DFT results

Calculations on orthorhombic Ag4MgSc in Cmmm with r2SCAN meta-GGA yield an occupation n_3d per Sc atom of 2.0, an occupied Sc 3d band center relative to the Fermi level of -1.83 eV, an occupation n_4d per Ag atom of 9.8 and an occupied Ag 4d band center relative to the Fermi level of -5.09 eV.
Calculations on orthorhombic Co2P12Re5 in Pnnm with r2SCAN meta-GGA yield a Re 5d partial density of states at the Fermi level per eV per Re atom of 0.38, a Co 3d partial density of states at the Fermi level per eV per Co atom of 0.47 and a P 3p partial density of states at the Fermi level per eV per P atom of 0.12.